First-principles data

crystal, system, functional, remark, highest occupied level of the slab's upper half (relative to vacuum) [eV], lowest unoccupied level of the slab's upper half (relative to vacuum) [eV]
restructured surface of fluorine-containing amorphous Al2O3 following uptake of 3.6 HF per nm², "periodic surface cell, 1.11 nm² in area", HSE06//r²SCAN+rVV10, "a rebuilt layer, which a real surface needn't reach; one patch of a glass that a learned potential made", -9.23, -2.89
"initially bare GaN(10-10), after adsorbing 2.0 HF per nm²", 0.99 nm² cell, HSE06//r²SCAN+rVV10, -, -7.19, -4.20
rearranged OH-terminated amorphous InGaZnO4 with 6.9 OH/nm² replaced by Cl, "periodic surface cell, 1.16 nm² in area", r²SCAN+rVV10, "a rebuilt layer, which a real surface needn't reach; one patch of a glass that a learned potential made", -7.68, -5.75
"a rearranged form of fluorinated β-Ga2O3(010), with terminal F and bridging F, after adsorbing 5.8 HF per nm²", 1.37 nm² cell, HSE06//r²SCAN+rVV10, "a rebuilt layer, which a real surface needn't reach", -8.61, -3.99
"4H-SiC(0001), with one H on each top Si atom, after replacing 6.1 H per nm² by F", "periodic surface cell, 0.98 nm² in area", HSE06//r²SCAN+rVV10, on the hexagonally stacked one of this polytype's two terraces; r2SCAN+rVV10 missed its lab check on level shifts, -7.98, -4.36
rearranged configuration of clean monoclinic HfO2(001) after HCl adsorption at 2.8 molecules/nm², "periodic surface cell, 1.05 nm² in area", HSE06//r²SCAN+rVV10, -, -8.62, -2.81
AlN(10-10) (initially clean) + 3.2 HF(ads) per nm², "periodic surface cell, 0.93 nm² in area", HSE06//r²SCAN+rVV10, -, -7.54, -3.03
"otherwise clean, siloxane-terminated (0001) surface of α-quartz SiO2 at an adsorbed HCl coverage of 3.5 nm⁻²", "periodic surface cell, 1.44 nm² in area", HSE06//r²SCAN+rVV10, "a rebuilt layer, which a real surface needn't reach", -8.93, -1.53
"MgO(100) from a bare start, with 2.8 O per nm² substituted, each by 2 Br", "periodic surface cell, 1.41 nm² in area", r²SCAN+rVV10, "a rebuilt layer, which a real surface needn't reach", -7.24, -2.78
"HCl-adsorbed bixbyite In2O3(111) (6.8 HCl/nm², initially bare)", "periodic surface cell, 1.78 nm² in area", r²SCAN+rVV10, "a rebuilt layer, which a real surface needn't reach", -8.13, -5.02
"NH2/NH-terminated β-Si3N4(0001) (6.0 and 6.0 nm⁻², respectively)", "periodic surface cell, 1.50 nm² in area", HSE06//r²SCAN+rVV10, -, -5.01, -0.63
"a rearranged form of fluorinated wurtzite ZnO(10-10), with F, after adsorbing 3.0 HF per nm²", 1.34 nm² cell, HSE06//r²SCAN+rVV10, "a rebuilt layer, which a real surface needn't reach", -8.08, -4.80
rutile-type TiO2(110) slab with 1.7 HBr per nm² adsorbed on its originally bare surface, "periodic surface cell, 1.15 nm² in area", r²SCAN+rVV10, sensitive to the slab's thickness, -7.74, -5.46
"Ge(100) slab with Cl surface coverage of 1.6 atoms per square nanometre, built from the bare p(2×2) surface with buckled dimers", "periodic surface cell, 1.28 nm² in area", r²SCAN+rVV10, this method missed its lab check on level shifts, -5.51, -5.01
"Si0.5Ge0.5(100)-(2×1), one H per dimer atom, with 0.8 HF nm⁻² adsorbed", "periodic surface cell, 1.23 nm² in area", HSE06//r²SCAN+rVV10, "a rebuilt layer, which a real surface needn't reach; one random arrangement of the alloy; r2SCAN+rVV10 missed its lab check on level shifts", -5.33, -3.44
"surface-hydroxylated hexagonal La2O3(0001) with a rearranged, OH-bearing structure, after adsorption of 0.8 × 10¹⁴ HF molecules/cm²", "periodic surface cell, 1.20 nm² in area", HSE06//r²SCAN+rVV10, "a rebuilt layer, which a real surface needn't reach", -5.39, -0.88